MgSn$_2$O$_5$ [Cc, monoclinic] was studied in hybrid DFT (HSE06), where its ΔH$_f$ equals -1.93 eV per atom. Within DFT (r2SCAN), InNb$_4$O$_6$ [P4/mmm, tetragonal] is found to have a ΔH$_f$ of -2.21 eV per atom. HgGeF$_6$ [P4$_2$/m, tetragonal] was studied in DFT (r2SCAN), where its ΔH$_f$ equals -2.24 eV per atom. Na$_7$As [P4/mmm, tetragonal] was studied in DFT (r2SCAN), where its ΔH$_f$ equals -0.17 eV per atom. MnCoP$_8$ [C2/c, monoclinic] was studied in DFT (r2SCAN), where its ΔH$_f$ equals -0.33 eV per atom. ordered InSe$_{0.25}$S$_{0.75}$ [P6$_3$/mmc, hexagonal] was studied in r²SCAN+rVV10, where its ΔH$_f$ equals -0.68 eV per atom. MgW$_2$O$_6$ [P2$_1$/c, monoclinic] was studied in DFT (PBEsol), where its ΔH$_f$ equals -2.29 eV per atom. Within DFT (r2SCAN), SrWSiN4 [Pca21] is found to have a ΔH$_f$ of -1.08 eV per atom. MnAg3 [P4/nmm] was studied in DFT (r2SCAN), where its ΔH$_f$ equals 0.03 eV per atom. Within DFT (PBEsol), indium bismuthide (InBi) [P4/mmm, tetragonal] is found to have a ΔH$_f$ of 0.03 eV per atom. CrF3O3RbV [P21/m, #11] was studied in hybrid DFT (HSE06), where its ΔH$_f$ equals -2.72 eV per atom. Within DFT (r2SCAN), half-Heusler TiRhBi is found to have a ΔH$_f$ of -0.60 eV per atom. Within DFT (r2SCAN), CaLa$_2$CeN$_4$ [C2/m, monoclinic] is found to have a ΔH$_f$ of -1.50 eV per atom. Within DFT (r2SCAN), SiB$_4$O$_8$ [I$\bar{4}$, tetragonal] is found to have a ΔH$_f$ of -2.60 eV per atom. Within DFT (r2SCAN), Ta$_6$Nb$_4$O$_7$ [P4/mmm, tetragonal] is found to have a ΔH$_f$ of -1.77 eV per atom. Hf4C3S [P63/mmc] was studied in DFT (r2SCAN), where its ΔH$_f$ equals -1.28 eV per atom.